Simulation summary

1. surface reaction H2O(ads) + Cl(ads) → HCl(ads) + OH(ads) on Ru(0001) bearing 5.9 preadsorbed Cl per nm², 1.02 nm² cell: r2SCAN+rVV10//rev-vdW-DF2 (remark: the same calculation in rev-vdW-DF2 missed its lab check on clean surfaces' barriers; the clean surface's value is doubtful) ΔEa,app (covered − clean), with gas-phase reference states 0.56 eV
2. reaction Mo(PhEt)2* → Mo(cyclo[C(CHCH3)CHCHCHCHCH])(PhEt)* + H* on Mo(321) precovered with 7.8 O per nm², 1.67 nm² cell, PhEt: ethylbenzene: optB88-vdW//rev-vdW-DF2 (remark: the same calculation in rev-vdW-DF2 missed its lab check on clean surfaces' barriers; it binds differently on the clean surface) ΔEa,app (covered − clean), with gas-phase reference states 3.21 eV
3. CO loss from adsorbed Ir(hfac)(CO)2, Ir(hfac)(CO)2* → Ir(hfac)(CO)* + CO*, on Ir(111) at an Si precoverage of 7.4 nm⁻², 1.61 nm² cell, hfac: hexafluoroacetylacetonate: r2SCAN+rVV10//rev-vdW-DF2 (remark: the same calculation in rev-vdW-DF2 missed its lab check on clean surfaces' barriers; the barrier may be too high, as the path starts above the reactants' lowest state; it binds differently on the clean surface) ΔEa,app (covered − clean), with gas-phase reference states 0.83 eV
4. reaction Ti(CH3)2Cp2* → Ti(CH3)Cp2* + CH3* on Si-terminated C54-TiSi2(111) precovered with 13.2 H per nm², 1.82 nm² cell: r2SCAN+rVV10//rev-vdW-DF2 (remark: the same calculation in rev-vdW-DF2 missed its lab check on clean surfaces' barriers; the layer has a lower arrangement that the search missed; the surface itself rearranges; counts from the reactant's rearranged layer; the top may be too high, as its layer is in a higher form than the reactant's; the search may have missed a lower arrangement of the layer; may include a further rebuilding of the surface; only an estimate, as no saddle converged) ΔEa,app (covered − clean), with gas-phase reference states 0.93 eV
5. splitting of surface-bound SiH4 into surface-bound SiH3 and H on the Co/Si-terminated (100) face of CoSi already carrying 3.4 CO adsorbates per square nanometer, 1.17 nm² cell: rev-vdW-DF2 (remark: this method missed its lab check on clean surfaces' barriers; the clean surface's value is doubtful) ΔEa,app (covered − clean), with gas-phase reference states -0.04 eV
6. reaction Al(dmap)(CH3)2* → Al(CH3)2* + dmap* on Al/Ni-terminated NiAl(110) precovered with 2.4 dmap per nm², 1.64 nm² cell, dmap: 1-dimethylamino-2-propoxide: RPBE//rev-vdW-DF2 (remark: the layer has a lower arrangement that the search missed; the layer rearranges into a higher form than its reference, and a lower one may exist; it binds differently on the clean surface) ΔEa,app (covered − clean), with gas-phase reference states 1.90 eV
7. reaction Si2H6* → 2 SiH3* on Si-terminated CoSi2(111) precovered with 3.4 (EtCp) per nm², 1.49 nm² cell: rev-vdW-DF2 (remark: this method missed its lab check on clean surfaces' barriers; the layer has a lower arrangement that the search missed; DFT didn't follow the whole path; the clean surface's cell may differ in width) ΔEa,app (covered − clean), with gas-phase reference states 1.29 eV
8. reaction TiCpCl3* → TiCpCl2* + Cl* on Al-terminated Al3Ti(110) precovered with 5.0 C2H5 per nm², 1.4 nm² cell: rev-vdW-DF2 (remark: this method missed its lab check on clean surfaces' barriers; the program warned about an electronic state; the layer rearranges into a higher form than its reference, and a lower one may exist; it binds differently on the clean surface) ΔEa,app (covered − clean), with gas-phase reference states 0.86 eV